Calculated properties

PBE+D3(BJ) predicts that Zn3CdHg2S6 in P1 (remark: doubtful: it includes the strain energy of another functional's geometry) has an enthalpy of mixing ΔH_mix from the Cm end members ZnHgS₂ and ZnCdS₂ of -0.197 meV atom⁻¹.